Calculated properties

Formula; System; Method; Remark; Segregation energy at the most stable site, relative to a substitutional site in bulk TiSi₂ (negative = favorable segregation) [eV]
Ti-site S at the (011) twin boundary in the C54 phase of TiSi₂; one solute atom per 1.13 nm², with a the shortest axis and c the longest; RPBE; not checked against measurements; -0.65